At the SevenNet-0+D3(BJ) (machine-learned potential) level, Mg7ReC12 (Cm) (far pair) shows a pair interaction energy E_int (negative values indicate attraction) of -0.787 eV.

At the HSE level, Sr₈Cu₇Pd (P-6m2) (two widely spaced dopants) (remark: doubtful: it includes the strain energy of another functional's geometry) shows a pair interaction energy E_int (negative values indicate attraction) of 0.086 eV.

At the SCAN0 level, InGa₇AsP₇ (Pm) (middle dopant–dopant configuration) (remark: doubtful: it includes the strain energy of another functional's geometry) shows a pair interaction energy E_int (negative values indicate attraction) of 0.102 eV.

At the HISS level, Ba7Tl12Zn2S14 (P1) (close pair) (remark: doubtful: it includes the strain energy of another functional's geometry) shows a pair interaction energy E_int (negative values indicate attraction) of -0.735 eV.

At the MACE-MPA-0 (machine-learned potential) level, Zr₁₅C₁₀N₂O₃ (P-1) (two widely spaced dopants) shows a pair interaction energy E_int (negative values indicate attraction) of -0.021 eV.

According to GGA-PBEsol, Zr₆Ni₂Si₅Ge (P1) (near configuration) (remark: doubtful: the reference from which the result counts may be unsound) has a pair interaction energy E_int (negative values indicate attraction) of -0.029 eV.

According to vdW-DF-C09, In₂Ga₅GeP₂Sb₆ (P1) (two widely spaced dopants) (remark: doubtful: it includes the strain energy of another functional's geometry) has a pair interaction energy E_int (negative values indicate attraction) of -0.087 eV.

At the r2SCAN+D3(BJ) level, Ga₁₁GeSe₆S₆ (P3) (middle dopant–dopant configuration) shows a pair interaction energy E_int (negative values indicate attraction) of -1.004 eV.

According to r²SCAN, Mn₂NiPd₉Ga₂ (Cm) (two widely spaced dopants) (remark: doubtful) has a pair interaction energy E_int (negative values indicate attraction) of 0.089 eV.

According to HSE, Zr₂Rh₂₅ (R-3m) (two widely spaced dopants) (remark: doubtful: it includes the strain energy of another functional's geometry) has a pair interaction energy E_int (negative values indicate attraction) of 0.367 eV.

At the HSE12s level, Na₆P₂SbSe₇ (Cm) (middle dopant–dopant configuration) (remark: doubtful: it includes the strain energy of another functional's geometry) shows a pair interaction energy E_int (negative values indicate attraction) of -0.501 eV.

According to r²SCAN, TiIn7As5Sb3 (Cm) (far pair) (remark: doubtful: the cells may differ in a second way, such as a distortion that only some of them made, so their differences needn't come from the stated change) has a pair interaction energy E_int (negative values indicate attraction) of -0.155 eV.

At the LDA level, Al₁₃Ge₂P₁₀Sb₅ (P1) (middle dopant–dopant configuration) (remark: doubtful: it includes the strain energy of another functional's geometry) shows a pair interaction energy E_int (negative values indicate attraction) of -0.287 eV.

At the mBEEF level, Ca₅H₅BrCl₉ (P1) (near configuration) (remark: doubtful: it includes the strain energy of another functional's geometry) shows a pair interaction energy E_int (negative values indicate attraction) of 0.002 eV.

At the HSE level, Mg₄Al₂Ta₂SeN₇ (Cm) (near configuration) (remark: doubtful: it includes the strain energy of another functional's geometry) shows a pair interaction energy E_int (negative values indicate attraction) of 0.783 eV.

According to MACE-MPA-0 (machine-learned potential), W₄NiIr₅Co₆ (P1) (near configuration) has a pair interaction energy E_int (negative values indicate attraction) of 0.081 eV.

At the SOGGA level, NiSb₇Te₆ (Cm) (two widely spaced dopants) (remark: doubtful) shows a pair interaction energy E_int (negative values indicate attraction) of -0.519 eV.

According to HSE, RuSi7Ge8 (Cm) (close pair) (remark: doubtful: it includes the strain energy of another functional's geometry) has a pair interaction energy E_int (negative values indicate attraction) of 0.259 eV.

At the HSE level, Ta₇Nb₇V₇C₁₂P₂ (P1) (middle dopant–dopant configuration) (remark: doubtful: it includes the strain energy of another functional's geometry) shows a pair interaction energy E_int (negative values indicate attraction) of -0.013 eV.

At the HSE level, Zr₁₀AlSn₅ (C2/m) (near configuration) (remark: doubtful: it includes the strain energy of another functional's geometry) shows a pair interaction energy E_int (negative values indicate attraction) of -0.021 eV.

According to SCAN+rVV10, CdAg₅Al₁₀ (Imm2) (middle dopant–dopant configuration) (remark: doubtful: it includes the strain energy of another functional's geometry) has a pair interaction energy E_int (negative values indicate attraction) of -0.050 eV.

At the GGA-PBEsol level, Sr4Ta2PN5 (P1) (close pair) shows a pair interaction energy E_int (negative values indicate attraction) of -0.570 eV.

At the r2SCAN+rVV10 level, Ge₃Bi₁₂Si₂Te₁₉ (Cm) (near configuration) (remark: doubtful) shows a pair interaction energy E_int (negative values indicate attraction) of -0.955 eV.

At the rVV10 level, Zr₂Ta₂Se₇S (Pm) (near configuration) (remark: doubtful: the cell, or its vacuum, may be too small for this result) shows a pair interaction energy E_int (negative values indicate attraction) of 0.011 eV.